- ScRhSe in F-43m: DFT-LDA (remark: without LO-TO splitting) highest phonon wavenumber at q = 0 (without LO–TO splitting) 243 cm^-1
- Li2Nb2Se3S in P3m1, +3% uniaxial strain along [11-20], other dimensions held: GGA-PBEsol (remark: without LO-TO splitting) highest phonon wavenumber at q = 0 (without LO–TO splitting) 404 cm^-1
- Ga4AsPSb2 in I-4, +1% uniaxial strain along [100]: HSE (remark: without LO-TO splitting) highest phonon wavenumber at q = 0 (without LO–TO splitting) 343 cm^-1
- HgPtCl6 in C2/m, +3% uniaxial strain along [001], other dimensions held: MACE-MPA-0+D3(BJ) (machine-learned potential) (remark: without LO-TO splitting) highest phonon wavenumber at q = 0 (without LO–TO splitting) 330 cm^-1